DFT results

compound & symmetry & case & functional & remark & result \\
\hline
InAl4P4Sb & R3m, rhombohedral & +3% (0001) biaxial strain & SCAN & - & mh* (harmonic average over directions) 0.284 m_0 \\
Mn2GeSe4 & I-42m & - & PET-OMat-S (machine-learned potential) & doubtful: it relaxed to a cell whose proportions differ from the given one's by over 8% & bulk modulus 30 GPa \\
BeCd2SSe2 & Imm2, orthorhombic & - & r²SCAN & - & bulk modulus 63 GPa \\
A15 V3Au & Pm-3n, cubic & -0.75% (111) biaxial strain & GGA-PBEsol & - & average DOS within approximately ±0.2 eV of the Fermi level 1.737 states/eV per atom; ΔE vs. the undeformed cell 1.033 meV atom⁻¹; average in-plane normal stress (+ tensile, − compressive) -1.742 GPa \\
Ti4AlN3 & P63/mmc & +2% biaxial strain in the (10-10) plane & HSE12s & - & ΔE vs. the undeformed cell 12.32 meV atom⁻¹; average in-plane normal stress (+ tensile, − compressive) 9.125 GPa \\
CaRhFeP2 & I-4m2 & - & PBEsol+DMFT & - & theoretical Eg 0.00 eV \\
SrPtSbAs & Cm, monoclinic & - & GGA-PBEsol & - & density ρ 8.277 g/cm3; mean NN distance 2.728 angstrom; lattice parameter a 9.111 angstrom; lattice constant b 9.663 angstrom; cell length c 9.029 angstrom; angle β between the conventional lattice vectors a and c 104.6 ° \\
Sc5IrIn4 & P4/mmm, tetragonal & +1% (001) biaxial strain, out-of-plane dimension fixed & WC & - & average DOS within approximately ±0.2 eV of the Fermi level 0.835 states/eV per atom \\
Ga3B5N5As3 & P3m1, trigonal & - & OFR2 & doubtful: it includes the strain energy of another functional's geometry & heat of formation 0.14 eV/atom \\
Ru2Rh2Cu2AlGa & P4mm, tetragonal & - & PET-OMat-S (machine-learned potential) & - & lowest optical phonon frequency at Γ (imaginary shown as negative) 87.78 cm⁻¹ \\
CdLaAu2Zn2 & C2/m, monoclinic & using the MgLaAu2Zn2 cell parameters & r²SCAN & - & average DOS within approximately ±0.2 eV of the Fermi level 0.497 states/eV per atom; Hill shear modulus 27.16 GPa; Hill Young's modulus EH 74.25 GPa; isotropic Poisson ratio (VRH) 0.367; polycrystalline P-wave velocity 3.509 km/s; transverse acoustic velocity vT in polycrystalline form 1.609 km/s \\
In2Ga2Al3Sb7 & R3m, rhombohedral & - & PET-OMat-S (machine-learned potential) & - & heat of formation -0.12 eV/atom \\
Sc4TiTe3 & Pm-3m & - & HSE & doubtful: it includes the strain energy of another functional's geometry & heat of formation -0.58 eV/atom \\
Mg4GeTeSe4 & I4/m, tetragonal & - & PET-OMat-S (machine-learned potential) & - & volume per atom 22.4 Å3/atom \\
C14H8AuP6O2 & P-1, triclinic & at 3 gigapascals & rVV10 & - & volume per atom 11.4 Å3/atom \\
HfZr6In & Amm2 & -1.6% uniaxial strain along [001] & PET-OMat-S (machine-learned potential) & - & ΔE vs. the undeformed cell 1.800 meV atom⁻¹; longitudinal stress in uniaxial tension (+) or compression (−) -1.601 GPa \\